Simulation summary

Q: What does scalar-relativistic r2SCAN give for the Ar–Ag pair (neutral atoms, isolated) (minimum-energy electronic state among those found)?
A: The ΔE from the lowest to the next-lowest electronic configuration found at R = 0.25 Å is 0.16 eV, the ΔE from the lowest to the next-lowest electronic configuration found at R = 0.3 Å is 0.85 eV, the ΔE from the lowest to the next-lowest electronic configuration found at R = 0.4 Å is 0.64 eV, the ΔE from the lowest to the next-lowest electronic configuration found at R = 0.5 Å is 0.54 eV and the ΔE from the lowest to the next-lowest electronic configuration found at R = 0.6 Å is 0.29 eV.

Task: estimate the scalar-relativistic r2SCAN result for an isolated pair of neutral Ar and La atoms (lowest electronic state found).
Answer: ΔE from the lowest to the next-lowest electronic configuration found at R = 0.9 Å 0.09 eV, ΔE from the lowest to the next-lowest electronic configuration found at R = 1 Å 0.46 eV, ΔE from the lowest to the next-lowest electronic configuration found at R = 1.1 Å 0.78 eV, ΔE from the lowest to the next-lowest electronic configuration found at R = 1.2 Å 0.06 eV, ΔE from the lowest to the next-lowest electronic configuration found at R = 1.3 Å 0.04 eV and ΔE from the lowest to the next-lowest electronic configuration found at R = 1.4 Å 0.26 eV

Task: estimate the scalar-relativistic r2SCAN result for the K–Zr pair (neutral atoms, isolated) (minimum-energy electronic state among those found).
Answer: ΔE from the lowest to the next-lowest electronic configuration found at R = 0.25 Å 0.13 eV, ΔE from the lowest to the next-lowest electronic configuration found at R = 0.3 Å 0.11 eV, ΔE from the lowest to the next-lowest electronic configuration found at R = 0.35 Å 0.70 eV, ΔE from the lowest to the next-lowest electronic configuration found at R = 0.4 Å 0.87 eV, ΔE from the lowest to the next-lowest electronic configuration found at R = 0.45 Å 0.64 eV and ΔE from the lowest to the next-lowest electronic configuration found at R = 0.5 Å 0.45 eV

Q: What does scalar-relativistic r2SCAN give for the H–K pair (neutral atoms, isolated) (minimum-energy electronic state among those found)?
A: The ΔE from the lowest to the next-lowest electronic configuration found at R = 0.1 Å is 0.85 eV, the ΔE from the lowest to the next-lowest electronic configuration found at R = 0.125 Å is 0.63 eV, the ΔE from the lowest to the next-lowest electronic configuration found at R = 0.15 Å is 0.39 eV, the ΔE from the lowest to the next-lowest electronic configuration found at R = 0.2 Å is 0.03 eV, the ΔE from the lowest to the next-lowest electronic configuration found at R = 0.25 Å is 0.05 eV and the ΔE from the lowest to the next-lowest electronic configuration found at R = 0.3 Å is 0.11 eV.

Task: estimate the scalar-relativistic r2SCAN result for the Fe–Co pair (neutral atoms, isolated) (minimum-energy electronic state among those found).
Answer: ΔE from the lowest to the next-lowest electronic configuration found at R = 0.9 Å 0.05 eV, ΔE from the lowest to the next-lowest electronic configuration found at R = 1 Å 0.17 eV, ΔE from the lowest to the next-lowest electronic configuration found at R = 1.1 Å 0.38 eV, ΔE from the lowest to the next-lowest electronic configuration found at R = 1.2 Å 0.28 eV, ΔE from the lowest to the next-lowest electronic configuration found at R = 1.3 Å 0.28 eV and ΔE from the lowest to the next-lowest electronic configuration found at R = 1.4 Å 0.04 eV

Task: estimate the scalar-relativistic r2SCAN result for the H–Co pair (neutral atoms, isolated) (minimum-energy electronic state among those found).
Answer: ΔE from the lowest to the next-lowest electronic configuration found at R = 0.05 Å 0.37 eV, ΔE from the lowest to the next-lowest electronic configuration found at R = 0.07 Å 0.19 eV, ΔE from the lowest to the next-lowest electronic configuration found at R = 0.3 Å 0.13 eV, ΔE from the lowest to the next-lowest electronic configuration found at R = 0.35 Å 0.03 eV, ΔE from the lowest to the next-lowest electronic configuration found at R = 0.4 Å 0.06 eV and ΔE from the lowest to the next-lowest electronic configuration found at R = 0.45 Å 0.15 eV

Q: What does scalar-relativistic r2SCAN give for the Cr–Tc pair (neutral atoms, isolated) (minimum-energy electronic state among those found)?
A: The ΔE from the lowest to the next-lowest electronic configuration found at R = 0.9 Å is 0.46 eV, the ΔE from the lowest to the next-lowest electronic configuration found at R = 1 Å is 0.41 eV, the ΔE from the lowest to the next-lowest electronic configuration found at R = 1.1 Å is 0.25 eV, the ΔE from the lowest to the next-lowest electronic configuration found at R = 1.2 Å is 0.09 eV, the ΔE from the lowest to the next-lowest electronic configuration found at R = 1.3 Å is 0.04 eV and the ΔE from the lowest to the next-lowest electronic configuration found at R = 1.4 Å is 0.01 eV.

Task: estimate the scalar-relativistic r2SCAN result for the P–Y pair (neutral atoms, isolated) (minimum-energy electronic state among those found).
Answer: ΔE from the lowest to the next-lowest electronic configuration found at R = 1.3 Å 0.36 eV, ΔE from the lowest to the next-lowest electronic configuration found at R = 1.5 Å 0.59 eV, ΔE from the lowest to the next-lowest electronic configuration found at R = 1.8 Å 0.14 eV, ΔE from the lowest to the next-lowest electronic configuration found at R = 2 Å 0.48 eV and ΔE from the lowest to the next-lowest electronic configuration found at R = 2.2 Å 0.57 eV